{"compound": "PbBe2SiP4", "space_group": "No. 82", "system": "(112)-oriented surface", "method": "DFT-r2SCAN", "remark": "may be polar", "surface energy [J/m²]": 0.96}
{"compound": "WSn7Ag16Te8S16", "space_group": "No. 42", "method": "DFT-HSE06", "calculated band gap [eV]": 0.76}